{"compound": "gas-phase dissociation Zn(OMe) → Zn + OCH3", "method": "PBE0-D3(BJ)//ωB97X-D3(BJ)", "remark": "not checked against measurements", "bond dissociation energy at 0 K [eV]": 1.08}
{"compound": "the gas-phase dissociation Hguan → guan + H", "system": "parent molecule: N,N'-diisopropyl-N'',N''-dimethylguanidine, guan: the neutral radical of the N,N'-diisopropyl-2-dimethylamidoguanidinato ligand", "method": "ωB97M-V//ωB97X-D3(BJ)", "remark": "not checked against measurements", "bond dissociation energy at 0 K [eV]": 4.13}